Computed values

Q: What does transition-state theory on optB88-vdW//r2SCAN+rVV10 (no better than guessing on published processes) give for the initial uptake of bis(ethylcyclopentadienyl)ruthenium after the inhibitor butanal (100 Pa; a layer with a one-molecule gap in each cell wherever it stays) on bare Ru(0001) surface relative to the β-Si₃N₄(0001) surface with OH and NH densities of 6.0 and 6.0 nm⁻² (p_precursor = 10 Pa) (remark: r2SCAN+rVV10 missed its lab check on sticking probabilities; first steps on ideal surfaces, not a film's selectivity; the slab has a lower form; this approach missed its lab check on selectivity; uptake on Ru(0001) may be too high)?
A: The log₁₀ of the uptake selectivity ratio, Ru(0001) over hydroxylated Si₃N₄, at 150 °C is 19.1, the log₁₀ of the uptake selectivity ratio, Ru(0001) over hydroxylated Si₃N₄, at 250 °C is 15.1 and the log₁₀ of the uptake selectivity ratio, Ru(0001) over hydroxylated Si₃N₄, at 350 °C is 12.2.